r2SCAN predicts that La2GeO7C (P-1) has a highest LO frequency of the IR-active modes of 1518 cm^-1.

r2SCAN gives GeSiON2 (Cm) a highest LO frequency of the IR-active modes of 1135 cm^-1.

r2SCAN and r2SCAN+rVV10 predicts that Sn2Cs2O3 (Pnma) has a highest LO frequency of the IR-active modes of 648 cm^-1.

r2SCAN gives LaP5 (P21/m) a highest LO frequency of the IR-active modes of 496 cm^-1.

r2SCAN gives VTaCu6S8 (P-4m2) a highest LO frequency of the IR-active modes of 459 cm^-1.

r2SCAN and r2SCAN+rVV10 gives LiNO2·H2O (P21/c) a highest LO frequency of the IR-active modes of 3473 cm^-1.

r2SCAN and HSE06 gives CuTi2O5 (C2/c) a highest LO frequency of the IR-active modes of 933 cm^-1.

r2SCAN gives Zn4Dy8Ba5O21 (I4/m) a highest LO frequency of the IR-active modes of 602 cm^-1.

Experimentally, CdS (F-43m) has a zone-centre LO phonon of 305 cm⁻¹ (zincblende, approximate). r2SCAN predicts that hawleyite (CdS) has a highest LO frequency of the IR-active modes of 293 cm^-1.

r2SCAN+U and HSE06 predicts that ludwigite-type Ni2AlO5B has a highest LO frequency of the IR-active modes of 1402 cm^-1.

r2SCAN and HSE06 predicts that monoclinic NbYbO4 has a highest LO frequency of the IR-active modes of 856 cm^-1.

r2SCAN gives ZnPdTeO6 (P-31c) a highest LO frequency of the IR-active modes of 694 cm^-1.

r2SCAN gives SrMg2WN4 (Pmn21) a highest LO frequency of the IR-active modes of 935 cm^-1.

r2SCAN+U and HSE06 predicts that MnSc2SnO6 (R3) has a highest LO frequency of the IR-active modes of 707 cm^-1.

r2SCAN and r2SCAN+rVV10 gives ZnCdTeSe (I212121) a highest LO frequency of the IR-active modes of 218 cm^-1.

r2SCAN+U and HSE06 gives WO(PO4) (Pna21) a highest LO frequency of the IR-active modes of 1256 cm^-1.

r2SCAN predicts that Co2MgS4 (Fd-3m) has a highest LO frequency of the IR-active modes of 415 cm^-1.

r2SCAN and r2SCAN+rVV10 predicts that PbFCl-type CaHBr has a highest LO frequency of the IR-active modes of 1136 cm^-1.

r2SCAN+U and HSE06 predicts that MoHoSr2O6 (P21/c) has a highest LO frequency of the IR-active modes of 731 cm^-1.

r2SCAN predicts that MgH4C4O6 (I222) has a highest LO frequency of the IR-active modes of 3570 cm^-1.

r2SCAN gives Bi2Ca4O9 (P-3c1) a highest LO frequency of the IR-active modes of 611 cm^-1.

r2SCAN gives Sc2GeO5 (C2/c) a highest LO frequency of the IR-active modes of 870 cm^-1.

r2SCAN+U and HSE06 gives CaLaCrSnO6 (Pc) a highest LO frequency of the IR-active modes of 718 cm^-1.

r2SCAN and HSE06 predicts that Yb2LiNaF8 (Cmcm) has a highest LO frequency of the IR-active modes of 598 cm^-1.